DFT results

Formula & Case & Theory & Remark & Al 2p3/2 core-electron binding energy (CEBE) from the adsorbate-free substrate's vacuum level on a scale anchored to one measured line [eV] \\
\hline
bare alpha-Al$_{2}$O$_{3}$ (0001) & surface Al atom (bonded to 3 O, and to N of the adsorbate; 0.5 Å above the adsorbate-free surface's top heavy atom) beside intact adsorbed SiH2(NHtBu)2, coverage 0.73 per nm² & HSE06 ΔSCF on r2SCAN+rVV10 geometries & its lab check passed, but had no case like this; partly dissociated, with a bond stretched by over 18%; its calibration, in a metal, may not carry over; a bond of the surface opens & 78.34 \\